compound; symmetry; system; functional; remark; energy of substitution [eV]
IrSnSe4; C2/m; chlorine dopant on a selenium site (next to 1 Ir and 2 Sn), substituted fraction x = 1/24; PET-OMat-S (machine-learned potential); doubtful: it includes the strain energy of another functional's geometry; -1.32
CuHg2GaSe4; I-42m; cadmium dopant on a mercury site, substituted fraction x = 1/8; r2SCAN+SOC; doubtful: it includes the strain energy of another functional's geometry; -0.92
Ca4LaY3Te8; R-3m; Se substituting for Te (next to 3 Ca, 1 La and 2 Y), 1 in 16; BEEF-vdW; doubtful: it includes the strain energy of another functional's geometry; -0.71
Ti4Pt3NiGe4; R3m; Pd substituting for Ni, 1 in 4; r2SCAN+rVV10; -; 0.04
ordered Sn0.75Ge0.25S0.25Se1.75; P3m1; arsenic dopant on a selenium site (site 6 of 7), substituted fraction x = 1/21; rev-vdW-DF2; doubtful: it relaxed to a cell whose proportions differ from the given one's by over 8%; 1.37
Mg2C3; C2/m; Zn substituting for Mg, 1 in 24; AM05; doubtful: it includes the strain energy of another functional's geometry; 1.45
anti-ThCr2Si2-type La2BiO2; -; tantalum dopant on a bismuth site, substituted fraction x = 1/5; vdW-DF3-opt1; doubtful: it includes the strain energy of another functional's geometry; 5.62
Sc4InAlN6; Pmm2; carbon dopant on a nitrogen site (site 1 of 6), substituted fraction x = 1/24; r2SCAN+D3(BJ); -; 3.97
orthorhombic Cu2GeSe3; Imm2; Cl substituting for Se (next to 3 Cu and 1 Ge), 1 in 15; hybrid DFT (HSE06); doubtful: it includes the strain energy of another functional's geometry; 0.51
CuBC4N4; P-43m; iridium dopant on a copper site, substituted fraction x = 1/4; r2SCAN+SOC; -; 1.91
ordered In0.625Ga0.375Te0.25Se0.75; P1; lead dopant on an indium site (site 1 of 5), substituted fraction x = 1/10; optPBE-vdW; doubtful: it includes the strain energy of another functional's geometry; 1.07
Cd10SSe5Te4; P1; I substituting for Te (site 1 of 4), 1 in 8; r2SCAN+D3(BJ)-ATM; doubtful: it includes the strain energy of another functional's geometry; 0.37
Mg2AgGeTe4; I-42m; gallium dopant on a germanium site, substituted fraction x = 1/5; PET-OMAD-S (machine-learned potential); -; -1.15
HfRh4Ga3; P4/mmm; zinc dopant on a gallium site (site 2 of 3), substituted fraction x = 1/12; optB88-vdW; doubtful: it includes the strain energy of another functional's geometry; -0.03
MgPt3O6; Cmmm; beryllium dopant on a magnesium site, substituted fraction x = 1/4; hybrid DFT (HSE06); -; 2.13
L12 Pt3Ag; Pm-3m; Nb substituting for Pt, 1 in 24; DFT (PBEsol); -; -2.05